DFT results

With r2SCAN+rVV10, we obtain for Ag3PTe4 [Pmn2_1] a calculated minimum direct band gap with spin-orbit coupling of 0.06 eV.